Computed values

Task: estimate the transition-state theory on r2SCAN+rVV10 result for the etch step (*Ge)SiHCl2 + H2O(g) → *GeH + SiHCl2(OH)(g) (H2O breaking the last Si-Ge back bond) on H-terminated Ge(111) (one H per surface Ge atom) (simulation box with 1.25 nm² in-plane area) (remark: this method missed its lab check on barriers).
Answer: log base 10 of the number of barrier crossings per second per open site from the gas at 25 °C and 1 Torr -16.0, log base 10 of the number of barrier crossings per second per open site from the gas at 250 °C and 1 Torr -8.3, log base 10 of the number of barrier crossings per second per open site from the gas at 600 °C and 1 Torr -4.0, log10 of the rate constant in s⁻¹ for reaction from the adsorbed state at 25 °C -10.1 and log10 of the rate constant in s⁻¹ for reaction from the adsorbed state at 250 °C -1.4

Task: estimate the result of a mean-field microkinetic model on optB88-vdW//rev-vdW-DF2 (worse than guessing on published processes) for thermal ALD of Co on Co(0001) from CoCp2, then O2, then NH3 (doses: 10 Pa for 2 s then 100 Pa for 10 s then 100 Pa for 10 s, with 5 s purges) (remark: this model missed its lab check; the model has no sink for the precursor's carbon, so any that stays limits growth; no growth of Co, with solid Co3O4 favoured; that may be false, as this functional puts deposition too far uphill).
Answer: net Co deposition per ALD cycle at 100 °C 0.00 atoms/nm² and net Co deposition per ALD cycle at 200 °C 0.00 atoms/nm²

Task: estimate the DD-r2SCAN result for Au replacing Zr in m-zirconium(IV) oxide (μ_tot(q = +2) = 1 μB, μ_tot(q = +1) = 0 μB, q = +1 in a metastable atomic configuration) (remark: such values missed their lab check).
Answer: effective phonon energy at charge +2, +2/+1 configuration coordinate 35 meV, Franck–Condon energy EFC in final charge state +1, from the ground-state geometry of initial charge state +2 1.25 eV, Huang–Rhys factor on the q = +1 potential energy surface, starting from the q = +2 structure 29, effective phonon energy at charge +1, +2/+1 configuration coordinate 38 meV and emission FWHM at 0 K for electron capture in charge state +2 0.57 eV

Q: What does TASK give for interstitial H near the a-La2O3/a-SiO2 interface (3.0 Å from interface 2 in a-La2O3, coordinated by 1 La and 1 O in the +1 charge state and by 3 La in the -1 charge state) (remark: one site in one model; the H stays a proton, with its electrons on the stack's own atoms; not converged with the cell's size; its depth differs with its charge; the same calculation in HSE06 missed its lab check)?
A: The effective U for charge state 0 is -4.64 eV.

Task: estimate the r²SCAN result for Ca/Hf co-doped rocksalt Al0.75Sc0.25N with 8.33% Ca and 8.33% Hf on the cation sites (relaxed lattice parameters and positions (zero stress), one Al28Sc12Hf4Ca4N48 SQS, no configurational averaging) (remark: the same calculation in HSE06 missed its lab check).
Answer: calculated electronic band gap (counting any defect levels) 1.05 eV

Task: estimate the harmonic transition-state theory on r2SCAN+rVV10//rev-vdW-DF2 result for the reaction Ru(cyclo[CH2CHCHCHCHCH])(PhEt)* → Ru(PhEt)* + cyclo[CH2CHCHCHCHCH]* on Ru(10-15) (PhEt: ethylbenzene) (remark: the same calculation in rev-vdW-DF2 missed its lab check on barriers; an adsorbate's ring lies on the surface, and has nearly left its metal).
Answer: log₁₀ of the forward rate constant kf (s⁻¹) at 200 °C 9.0, log₁₀ of the forward rate constant kf (s⁻¹) at 300 °C 9.6, log₁₀ of the forward rate constant kf (s⁻¹) at 400 °C 10.1 and log10 of the backward rate constant in site⁻¹ s⁻¹ at 300 °C and unit coverages 1.6

Task: estimate the RPBE ΔSCF on r2SCAN+rVV10 geometries result for a Hf atom (in Cl2Hf; bonded to 2 Cl, and to 3 Ta of the surface) of reacted HfCl4 (split into Cl2Hf (on Ta) and 2 × Cl (on Ta)) on bare θ-TaN(0001), ending in Ta (coverage 1.12 per nm²) (remark: not checked against measurements; the surface is metastable, as it has a lower form; other products may be lower; less sure for a transition metal in a compound).
Answer: work-function-corrected Hf 4f7/2 binding energy shift vs. Hf with 4 bonded Cl neighbours in HfCl4 vapour (Φ of the adsorbate-free surface added) -4.22 eV

Q: What does r2SCAN on HSE06 geometries give for Ge replacing La neighboring an O interstitial in hexagonal lanthanum sesquioxide (charge 0, spin 1/2, about C1 symmetry, nucleus: La with 7 O at 2.36 to 2.72 Å, 2.49 Å from the atom with the most spin) (remark: this charge is never the stable one; the isotropic part lacks core polarization)?
A: The isotropic part of the ¹³⁹La hyperfine tensor is 82.1 MHz and the axial component T of the ¹³⁹La A-tensor (A∥ = a_iso + 2T) is 29.2 MHz.

Task: estimate the r2SCAN ΔSCF on r2SCAN+rVV10 geometries result for a Si atom (in SiH2; bonded to 2 H, and to 3 Ta of the surface) of the adsorbed product of the step SiH2Cl* → SiH2* + Cl* (earlier: SiH2Cl2 dissociates at its bond to Cl) on clean (110) surface of tantalum (surface coverage 0.81 nm⁻²) (remark: not checked against measurements; the product may have lower forms).
Answer: work-function-corrected Si 2p3/2 BE shift (adsorbate-free surface Φ added) relative to Si coordinated by 2 H and 2 Cl in gas-phase SiH2Cl2 -5.14 eV, ΔEB(Si 2p3/2), initial-state part (vs. Si bound to 2 H and 2 Cl in gas-phase SiH2Cl2, adsorbate-free surface WF added) -1.46 eV and final-state (screening) part of the Si 2p3/2 shift (relative to Si bonded to 2 H and 2 Cl in gaseous SiH2Cl2, after adding the adsorbate-free surface's work function) -3.68 eV

Task: estimate the r2SCAN+rVV10//rev-vdW-DF2 result for *CH2CHCH(CH2)O → *CH2CCH(CH2)O + *H over Ir(100) (remark: not checked against measurements).
Answer: energy change of the surface reaction, each species adsorbed on its own -0.13 eV

Task: estimate the HSE06 on r2SCAN geometries result for an O atom (bonded to 1 In, 1 Ga and 2 Zn; 2.86 Å from the defect) at interstitial H (charge -1; as a hydroxyl; nearest metals Ga at 2.3 Å, Zn at 2.6 Å, In at 2.7 Å, Ga at 2.8 Å and In at 2.8 Å) in amorphous In-Ga-Zn oxide (In:Ga:Zn = 3:1:2) (remark: such values missed their lab check; a learned potential made the glass; it may ionize in a larger cell; metals trap two of the electrons, and in HSE06 such forms are almost never as stable as charge +1).
Answer: C_Q(¹⁷O) 2.05 MHz

Q: What does ωB97M-V/SMD//B3LYP-D4 give for Hf–O bond cleavage by F⁻ in the hafnium silicate cluster model Hf(OSiH3)2(OH)-OSiH3 in aqueous solution (3 additional explicit waters, etchant concentration 1 mol/L, via initial coordination of the entering group to the metal) (remark: this method missed its lab check; the change with temperature is unreliable; the metal has fewer neighbors than in many solids, so may react far more easily than its film; the metal may hold too few waters; ωB97M-V's barriers on metals are below measured ones; forms with a further bridge, which can be much lower, were left out)?
A: The effective activation Gibbs energy at 80 °C (maximum rise above the lowest preceding minimum, reactants included) is 64.3 kJ/mol and the base-10 logarithm of the per-bond Eyring rate in s⁻¹ at 80 °C and an etchant concentration of 1 mol L⁻¹ is 3.4.